Computed values

compound & case & theory & remark & ΔE_rxn [eV] & reaction energy to the product, at the best site found [eV] \\
\hline
otherwise clean Si(001)-2×1, with its top layer of Ge & reaction GeH2* → GeH* + H* (decomposition of an adsorbed fragment; the group's H moves to a surface Ge atom that is bonded to its site) bridging neighbouring atoms of two dimers in one row (Ge and Ge), 2.36 nm² cell & rev-vdW-DF2//r2SCAN+rVV10 & not checked against measurements; the reference surface relaxed to a lower form & -0.02 & -0.58 \\